Simulation summary

At the r2SCAN level, an O vacancy with added 2 H near the interface of amorphous Al2O3 on amorphous InGaZn4O7 (6.4 Å into the amorphous InGaZn4O7 from interface 1) (remark: one site in one model; not checked against measurements) shows a binding energy of 2 H relative to free atoms (positive = bound), in charge state +1 before and after of 5.10 eV and a binding energy of 2 H relative to free atoms (positive = bound), in charge state 0 before and after of 5.04 eV.
At the HSE06 ΔSCF level, a Si atom (bonded to 4 O at 1.61 to 1.63 Å; 4.4 Å into the amorphous SiO2 from the interface) in a stack of SiO₂/Si(110) (model 2) (remark: atoms' shifts narrowly missed their lab check; one small model of the interface; the frozen core made Si's shifts 12% too large in test molecules; includes this model's interface dipole) shows a core-level shift (CLS) of Si 2p from its mean binding energy at interior sites of the silicon layer of 4.17 eV.
At the r2SCAN level, missing O atom near the interface of amorphous HfO₂ with amorphous SiO₂ (within a-SiO₂, 3.1 Å beyond interface 1, first shell of 2 Si) (remark: one site in one model; the same calculation in HSE06 missed its lab check) shows a disproportionation energy U_eff for 2 D^q → D^(q+1) + D^(q−1), q = +1 of -0.87 eV, a disproportionation energy U_eff for 2 D^q → D^(q+1) + D^(q−1), q = 0 of 2.68 eV and a disproportionation energy U_eff for 2 D^q → D^(q+1) + D^(q−1), q = -1 of 0.63 eV.
At the r2SCAN+rVV10 level, a substrate-free ZrO₂ film with a thickness of 4 cation layers, cut parallel to the (001) plane of the polar Pca21 crystal (polar axis ∥ c, H₂O coverage of 2 per 27 Å² cell on each face, face signs from as-cut P) (remark: not checked against measurements; the film left that phase as it relaxed, and what it became depends on the search; sensitive to the arrangement of H; the k-mesh can miss a band edge) shows an ionisation potential at the positive polar surface of 5.22 eV, an ionisation potential at the negatively polarised face of 5.23 eV, a depth of the conduction band minimum below the vacuum level of the positive polar face of 0.71 eV, an E_vac − E_CBM at the negative polar face of 0.73 eV and a theoretical band gap (counting any surface states) of 4.50 eV.
At the r2SCAN level, a Zn atom (bonded to 4 O; 2.52 Å from the defect) at interstitial H (charge -1; as H on metal; nearest metals Zn at 1.7 Å, Zn at 1.7 Å, Zn at 2.4 Å, Zn at 2.5 Å and Zn at 3.0 Å) in amorphous InGaZnO₄ quenched at 270 K/ps (remark: not checked against measurements; a learned potential made the glass; usually not the lowest form at this charge; without the cell's charged background, about 0.2 eV higher per unit of positive charge; with the core hole its sign may differ) shows an initial-state contribution to the Zn 1s binding energy shift from the average over Zn atoms in the defect-free film of 0.20 eV and a defect-induced initial-state shift in the Zn 1s binding energy of the same atom of -0.13 eV.
At the r2SCAN+rVV10 level, pseudomorphic Rh/V(110) (1 ML thick) (remark: the slab's magnetism may be an artefact) shows an electron work function of 4.62 eV, a shortest distance between the first layer and substrate V atoms of 2.52 angstrom, a mean Bader charge per first-layer atom of -0.49 e, a magnitude of the topmost atomic layer's Hirshfeld magnetic moment per atom (spin only) of 0.00 μB and a surface d-band center vs. E_F, top layer of -1.96 eV.
At the optB86b-vdW on r2SCAN geometries level, vacancy-assisted ruthenium migration in Ta₄N₃ (space group #139) (ordered alloy, substitutional on Ta sites and paired with V_Ta, chemical-potential limits at the pure elements or where vacancies form spontaneously, no competing phases considered) (remark: the same calculation in r2SCAN missed its lab check; diffusion in real samples may be far faster) shows a Q with thermal equilibrium vacancies (Ta-rich limit) of 4.29 eV and a Q with thermal equilibrium vacancies (N-rich limit) of 3.49 eV.
According to rev-vdW-DF2, *Mo(NH)Br → *Mo(HBr)N on β-Mo₂N(001) (Mo/N termination) (remark: this method missed its lab check; a lower path, on which other bonds change too, may exist; only an estimate, as no saddle converged) has an activation energy from the adsorbed reactant of 2.70 eV.